Simulation summary

Task: estimate the r2SCAN result for C-site Si in the core of the 90° C-core Shockley partial in CSi (F-43m, cubic) (Burgers vector 1/6⟨112⟩, line along ⟨110⟩, glide plane (111), core structure: glide set, with the double-period reconstruction, one defect per 12.3 Å of line).
Answer: Si nearest-neighbour distance at the dislocation core (q = 0) 1.86 angstrom, Löwdin Q(Si), core site, charge state 0 0.21 e, core-centre distance of the minimum-energy site, charge 0 0.6 angstrom and ΔV/V (Voronoi) of its most favorable site in the clean core (q = 0) -4.4 %